Calculated properties

SiMe3Cl adsorbed on α-cristobalite SiO2(101) with 4.9 single silanols per nm², associative (non-dissociative) adsorption at 0.61 nm⁻² | r2SCAN+rVV10 | shortest hydrogen bond (O-H···Cl, from the surface's H to the acceptor): 2.29 Å | largest change in Si-Cl bond length on adsorption: 0.051 Å
benzaldehyde adsorbed on TiN(111), with a full layer of NH in the places of the next N, coverage 1.08 per nm², intact | r2SCAN+rVV10 (remark: an idealized termination) | shortest hydrogen bond (N-H···O, from the surface's H to the acceptor): 2.25 Å | largest change in C-O bond length on adsorption: 0.017 Å | largest change in C-C bond length on adsorption: -0.014 Å
NH$_3$/β-Si$_3$N$_4$(0001) with 6.0 OH and 6.0 NH per nm², associative (non-dissociative) adsorption at 0.67 nm⁻² | r2SCAN+rVV10 (remark: the surface is metastable, as it has a lower form) | shortest hydrogen bond (O-H···N, from the surface's H to the acceptor): 1.65 Å | largest change in N-H bond length on adsorption: 0.003 Å
1-dimethylamino-2-propanol adsorbed on hydroxylated α-Al2O3(0001), with 15.3 bridging OH per nm², associative (non-dissociative) adsorption at 0.73 nm⁻² | r2SCAN+rVV10 | shortest hydrogen bond (O-H···O, from the adsorbate's H to the acceptor): 1.63 Å | largest change in O-H bond length on adsorption: 0.028 Å